r2SCAN run on TiPt3Au2 in Cmmm, #65 finished: ρ_calc = 17.92 g/cm3, mean distance to the closest neighbouring atom = 2.760 Å, a-axis length = 4.017 Å, lattice parameter b = 12.14 Å, c lattice constant = 3.903 Å, average nearest-neighbor distance at the 12-coordinate Pt site = 2.822 Å
r2SCAN run on ordered Na0.5Li0.5NbSe2 in P-3m1, #164 finished: computed bandgap energy = 0.7 eV
revTPSS run on Cr2GaC MAX phase finished: atomic volume = 11 Å3/atom
MACE-MPA-0 (machine-learned potential) run on Al5RhPt2 in P3m1, #156 finished: E_form = -0.5 eV atom⁻¹
PET-OMAD-S (machine-learned potential) run on Lu5Sb3S in P6_3/mcm, #193 (remark: without LO-TO splitting) finished: highest optical phonon frequency at Γ = 340 cm⁻¹
PBEsol run on ordered Co3NiSi0.5Ge1.5 in P3m1, #156 finished: a-axis length = 3.925 Å, c lattice constant = 9.878 Å, ρ_calc = 9.036 g/cm3, mean distance to the closest neighbouring atom = 2.324 Å
HLE17 run on C6H15Cl3CuN2O in Pna2_1, #33 finished: magnetization M = 0.0 Bohr magnetons per atom
HSE06 run on MgZnBiSbN4 in Pc, +2% biaxial strain in the (001) plane, other dimensions held finished: computed Eg (direct) = 2.301 eV, median photon energy of the optical transitions = 5.327 eV
PBEsol run on Ba2PtNi3 in R-3m, #166, -1% axial strain in the [0001] direction finished: computed bandgap energy = 0.0 eV
MACE-MPA-0 (machine-learned potential) run on InAl4N2P3 in I-4m2 finished: elastic stiffness constant C44 = 49.80 GPa, polycrystalline Poisson's ratio ν (Hill average) = 0.344, theoretical Vickers hardness (Hv, empirical model) = 5.698 GPa, polycrystalline P-wave velocity = 6.824 km/s, transverse wave speed cT in a polycrystalline solid = 3.327 km/s, θD from elastic constants = 435.0 K
PBEsol+D3(BJ) run on AgSbS2 in Pma2, #28 finished: computed bandgap energy = 0.0 eV [measured: AgSbS2 (phase not stated): band gap 1.72 eV]
PBEsol run on RbBaP in F-43m, #216 finished: modulus of rigidity (Hill average) = 10.02 GPa, VRH Young's modulus = 26.45 GPa, elastic stiffness constant C11 = 46.44 GPa, elastic stiffness constant C12 = 13.57 GPa, elastic stiffness constant C44 = 7.11 GPa